Calculated properties

compound & space group & theory & remark & result & measured \\
\hline
PbNb$_2$O$_6$ & C2/m, monoclinic & MACE-MPA-0 (machine-learned potential) & - & VRH shear modulus G 37.51 GPa; isotropic Young's modulus in the Voigt–Reuss–Hill (VRH) scheme 98.94 GPa; Poisson's ratio (Voigt–Reuss–Hill average) 0.319; speed of sound (longitudinal, polycrystalline) 4.933 km/s; S-wave velocity of the polycrystalline material 2.543 km/s; Debye temperature Θ$_D$ from the average sound velocity 339.6 K & PbNb2O6 (phase not stated): Young's modulus = 29 GPa (ceramic, poled); PbNb2O6 (Amm2): longitudinal speed of sound = 3300 m/s (piezoelectric transducer ceramic) \\
ordered Cs$_{0.5}$K$_{0.5}$RbTe & P-3m1, trigonal & vdW-DF & - & VRH shear modulus G 6.55 GPa; isotropic Young's modulus in the Voigt–Reuss–Hill (VRH) scheme 17.17 GPa; elastic modulus C$_{11}$ 30.17 GPa; elastic modulus C$_{12}$ 19.60 GPa; elastic modulus C$_{13}$ 7.60 GPa & - \\
CsPbBiBr$_6$ & P312, trigonal & DFT-LDA & doubtful: it relaxed to a cell whose proportions differ from the given one's by over 8% & VRH shear modulus G 2.91 GPa; isotropic Young's modulus in the Voigt–Reuss–Hill (VRH) scheme 8.18 GPa; elastic modulus C$_{11}$ 24.24 GPa; elastic modulus C$_{12}$ 19.01 GPa; elastic modulus C$_{13}$ 10.37 GPa & - \\
KLiSnS$_2$ & C2/m, monoclinic & PET-MAD-S 1.6+D3(BJ) (machine-learned potential) & - & VRH shear modulus G 5.58 GPa; isotropic Young's modulus in the Voigt–Reuss–Hill (VRH) scheme 15.23 GPa; Poisson's ratio (Voigt–Reuss–Hill average) 0.364; speed of sound (longitudinal, polycrystalline) 2.972 km/s; S-wave velocity of the polycrystalline material 1.373 km/s; Debye temperature Θ$_D$ from the average sound velocity 156.1 K & - \\
ordered PtSe$_{0.75}$S$_{0.25}$ & I-42m, tetragonal & PET-MAD-S 1.6 (machine-learned potential) & - & VRH shear modulus G 25.98 GPa; isotropic Young's modulus in the Voigt–Reuss–Hill (VRH) scheme 72.34 GPa; highest phonon frequency at q = 0 for the cell used in the calculation 389.4 cm-1; enthalpy of mixing ΔH$_{mix}$ from the P42/mmc end members PtS and PtSe 16.91 meV atom⁻¹; Poisson's ratio (Voigt–Reuss–Hill average) 0.392 & - \\
ordered HgS$_{0.25}$Te$_{0.75}$ & R3m, rhombohedral & Stillinger-Weber (force field) & - & VRH shear modulus G 15.88 GPa; isotropic Young's modulus in the Voigt–Reuss–Hill (VRH) scheme 42.87 GPa; elastic modulus C$_{11}$ 71.09 GPa; elastic modulus C$_{12}$ 37.57 GPa; elastic modulus C$_{13}$ 34.11 GPa; elastic modulus C$_{33}$ 73.27 GPa & - \\
ordered Cd$_{0.2}$Mg$_{0.4}$Zn$_{0.4}$S$_{0.4}$Te$_{0.6}$ & Cm, monoclinic & GGA-PBEsol & - & VRH shear modulus G 17.85 GPa; isotropic Young's modulus in the Voigt–Reuss–Hill (VRH) scheme 47.76 GPa; highest phonon frequency at q = 0 for the cell used in the calculation 343.2 cm-1; enthalpy of mixing ΔH$_{mix}$ from the Cm end members CdZn$_4$S$_2$Te$_3$ and CdMg$_4$S$_2$Te$_3$ 26.25 meV atom⁻¹; Poisson's ratio (Voigt–Reuss–Hill average) 0.338; speed of sound (longitudinal, polycrystalline) 3.999 km/s & - \\
ordered Mg$_{0.5}$Hg$_{0.5}$Te & C2/m, monoclinic & GGA-PBEsol & - & VRH shear modulus G 10.79 GPa; isotropic Young's modulus in the Voigt–Reuss–Hill (VRH) scheme 27.78 GPa; Poisson's ratio (Voigt–Reuss–Hill average) 0.288; speed of sound (longitudinal, polycrystalline) 2.285 km/s; S-wave velocity of the polycrystalline material 1.248 km/s; Debye temperature Θ$_D$ from the average sound velocity 135.2 K & - \\
CdHgS2 & I-42d & PET-OMAD-S (machine-learned potential) & - & VRH shear modulus G 15.63 GPa; isotropic Young's modulus in the Voigt–Reuss–Hill (VRH) scheme 43.11 GPa; elastic modulus C$_{11}$ 70.04 GPa; elastic modulus C$_{12}$ 53.89 GPa; elastic modulus C$_{13}$ 53.83 GPa; elastic modulus C$_{33}$ 70.75 GPa & - \\
LaRhNiP$_2$ & I-4m2, tetragonal & MACE-MPA-0 (machine-learned potential) & - & VRH shear modulus G 49.47 GPa; isotropic Young's modulus in the Voigt–Reuss–Hill (VRH) scheme 130.1 GPa; elastic modulus C$_{11}$ 212.2 GPa; elastic modulus C$_{12}$ 77.75 GPa; elastic modulus C$_{13}$ 95.63 GPa; elastic modulus C$_{33}$ 123.0 GPa & - \\
Ag$_2$HgSnS$_2$TeSe & P1, triclinic & GGA-PBEsol & - & VRH shear modulus G 13.94 GPa; isotropic Young's modulus in the Voigt–Reuss–Hill (VRH) scheme 38.24 GPa; highest phonon frequency at q = 0 for the cell used in the calculation 314.3 cm-1; enthalpy of mixing ΔH$_{mix}$ from the C2 end members Ag$_2$HgSnS$_2$Se$_2$ and Ag$_2$HgSnS$_2$Te$_2$ 2.498 meV atom⁻¹; Poisson's ratio (Voigt–Reuss–Hill average) 0.372; speed of sound (longitudinal, polycrystalline) 3.299 km/s & - \\
Ba$_3$P$_2$O$_2$Te$_6$ & P-3m1, trigonal & GGA-PBEsol & - & VRH shear modulus G 5.45 GPa; isotropic Young's modulus in the Voigt–Reuss–Hill (VRH) scheme 15.30 GPa; elastic modulus C$_{11}$ 26.88 GPa; elastic modulus C$_{12}$ 23.42 GPa; elastic modulus C$_{13}$ 18.60 GPa; elastic modulus C$_{33}$ 76.80 GPa & - \\
ordered ScOCl$_{0.5}$Br$_{0.5}$ & P4mm, tetragonal & SOGGA & - & VRH shear modulus G 22.35 GPa; isotropic Young's modulus in the Voigt–Reuss–Hill (VRH) scheme 54.62 GPa; elastic modulus C$_{11}$ 171.1 GPa; elastic modulus C$_{12}$ 44.32 GPa; elastic modulus C$_{13}$ 7.69 GPa & - \\
B$_4$PAsSb$_2$ & Amm2, orthorhombic & PET-OMAD-S (machine-learned potential) & - & VRH shear modulus G 86.07 GPa; isotropic Young's modulus in the Voigt–Reuss–Hill (VRH) scheme 208.6 GPa; Poisson's ratio (Voigt–Reuss–Hill average) 0.212; theoretical Vickers hardness (H$_v$, empirical model) 13.00 GPa; speed of sound (longitudinal, polycrystalline) 6.583 km/s; S-wave velocity of the polycrystalline material 3.981 km/s & - \\
InGa$_5$Bi$_6$ & P3m1, trigonal & GGA-PBEsol & - & VRH shear modulus G 15.84 GPa; isotropic Young's modulus in the Voigt–Reuss–Hill (VRH) scheme 42.01 GPa; elastic modulus C$_{11}$ 63.43 GPa; elastic modulus C$_{12}$ 31.33 GPa; elastic modulus C$_{13}$ 25.64 GPa; elastic modulus C$_{33}$ 70.07 GPa & - \\
ordered In$_3$AsSe$_{0.5}$S$_{1.5}$ & C2, monoclinic & PET-MAD-S 1.6 (machine-learned potential) & - & VRH shear modulus G 29.61 GPa; isotropic Young's modulus in the Voigt–Reuss–Hill (VRH) scheme 75.49 GPa; highest phonon frequency at q = 0 for the cell used in the calculation 197.6 cm-1; Poisson's ratio (Voigt–Reuss–Hill average) 0.275; speed of sound (longitudinal, polycrystalline) 3.957 km/s; S-wave velocity of the polycrystalline material 2.205 km/s & - \\